formula; symmetry; case; functional; remark; result
InGa₂AsSb₂; #8; -; r²SCAN; -; shortest distance between two atoms 2.461 Å
cubic Pt₃Al; -; Au at the Pt position (Au(Pt)), 1 in every 24 substituted; GGA-PBEsol; -; density of states within about 0.4 eV of the Fermi level 0.573 states/eV per atom
anti-ThCr2Si2-type La₂BiO₂; -; Fe at the Bi position (Fe(Bi)), Fe doping level: 11.1%; r²SCAN; doubtful: the cells may differ in a second way, such as a distortion that only some of them made, so their differences needn't come from the stated change; "density of states within about 0.4 eV of the Fermi level 0.150 states/eV per atom; spin polarisation near the Fermi level -16.91 %; net spin moment of the cell 2.094 μB; largest spin moment on one atom 2.486 μB"
Ta₇W₅; #65; Ti at the W position (Ti(W)) (next to 7 Ta and 7 W), 1 in every 10 substituted; r²SCAN; -; density of states within about 0.4 eV of the Fermi level 0.894 states/eV per atom